Mo₃NTl (#221) by GGA-PBEsol => calculated bandgap 0.00 eV
GeNi₃PtSi₃ (#6), (001) in-plane biaxial strain of +2% by MACE-MPA-0 (machine-learned potential) => mean atomic volume 13.5 Å³/atom
BiSbSnTe₄, freestanding sheet by LDA => electron affinity (EA) 4.47 eV
AlInO₃ (#155) by GGA-PBEsol (remark: doubtful) => directionally averaged hole effective mass (harmonic mean) 1.709 m0